Computed values

VNbSi$_{4}$ (C2/m, #12) / AM05 (remark: doubtful: it includes the strain energy of another functional's geometry) / E$_{f}$: -0.59 eV atom⁻¹
Ga$_{2}$Al$_{2}$SbAs$_{3}$ (R3m, #160) / DFT (PBE) / bulk modulus B: 59 GPa
PdNiSi2 (P21/m), -1.5% biaxial strain in the (001) plane / PET-OMat-S (machine-learned potential) / volume: 13.4 A^3/atom
InAlO3 (P63/mmc) / PET-OMat-S+D3(BJ) (machine-learned potential) / volume: 11.1 A^3/atom
GaAl2N3 (P3m1), -0.5% biaxial strain in the (0001) plane / PET-OMAD-S (machine-learned potential) / volume: 10.7 A^3/atom
Fe$_{4}$Pd (I4/mmm, #139), same cell size and shape as Fe$_{4}$Ni / DFT (PBE) / magnetic moment: 2.00 Bohr magnetons per atom
PbSrHf2O6 (Pmm2) / r2SCAN meta-GGA (remark: doubtful) / conduction-band effective mass: 1.01 m0
ordered In$_{0.5}$Al$_{0.5}$Sb (P3m1, #156), (0001) in-plane biaxial strain of +1% / DFT (PBEsol) / energy difference ΔE with respect to the unstrained lattice: 2.015 meV atom⁻¹ / mean in-plane stress (negative in compression): 1.002 GPa
Hf$_{2}$GeO$_{6}$ (P$\bar{3}$m1, #164) / DFT (PBE) / hole effective mass m$_{h}$* harmonically averaged over directions: 1.001 m0
CaIn (Pm$\bar{3}$m, #221), +2% axial strain in the [111] direction / r2SCAN meta-GGA / volume: 28.9 A^3/atom
Ca$_{2}$MgZn$_{3}$O$_{6}$ (R3, #146), (0001) plane strained biaxially by -3%, remaining dimensions unchanged / PBE+D3(BJ) / hole effective mass m$_{h}$* harmonically averaged over directions: 1.934 m0
Mn$_{6}$O (P$\bar{3}$1m, #162), +1.5% axial strain in the [0001] direction / DFT (PBEsol) / average transverse strain: -0.563 %
Ga$_{5}$P$_{2}$As$_{2}$Sb (Imm2, #44) / GFN1-xTB (tight binding) / bulk modulus B: 61 GPa
La2MnAlO6 (P4/mmm), at 16 GPa / DFT (PBEsol) / DOS within ~0.2 eV of E$_{F}$: 0.269 states/eV per atom
Mg$_{3}$FeSi$_{2}$O$_{8}$ (Pmc2$_{1}$, #26), (001) in-plane biaxial strain of +2% / DFT (PBEsol) / largest local magnetic moment (spin contribution): 3.573 μ_B / energy difference ΔE with respect to the unstrained lattice: 6.660 meV atom⁻¹ / mean in-plane stress (negative in compression): 5.241 GPa
Cd2HgTe3 (Imm2) / SevenNet-0 (machine-learned potential) / volume: 36.6 A^3/atom
Th$_{2}$Sb$_{2}$TeSe (P2$_{1}$/m, #11), 3 GPa / DFT (PBEsol) / DOS within ~0.4 eV of E$_{F}$: 0.538 states/eV per atom
AgCrS$_{2}$ (R3m, #160), (0001) in-plane biaxial strain of +2% / DFT (PBE) / lowest zone-center optical phonon frequency (negative if imaginary): 30.11 cm^-1
CaF2-type PtGa$_{2}$ / DFT (PBE) / lowest zone-center optical phonon frequency (negative if imaginary): 153.5 cm^-1
alpha-GeSe (Pnma), +1.5% uniaxial strain along [001] / rev-vdW-DF2 / conduction-band effective mass: 0.24 m0
SrHfO$_{3}$ (P4mm, #99) / DFT (PBE) (remark: doubtful) / volume: 14.1 A^3/atom
ordered In$_{0.25}$Ga$_{0.75}$Sb (Pmm2, #25) / LDA (VWN) / calculated energy gap: 0.00 eV; vs experiment: In0.25Ga0.75Sb (alloy, F-43m): band gap = 0.5 eV (polycrystal, 300 K, electrical and optical)
Al4Sb3N (P-43m), on the lattice of Ga4Sb3N / DFT (PBEsol) / DOS within ~0.2 eV of E$_{F}$: 0.390 states/eV per atom
MoOsHgZn (P4mm, #99), 8 GPa / DFT (PBE) / DOS within ~0.2 eV of E$_{F}$: 0.722 states/eV per atom / Fermi-surface average of v$_{F}$: 4.584 10⁵ m/s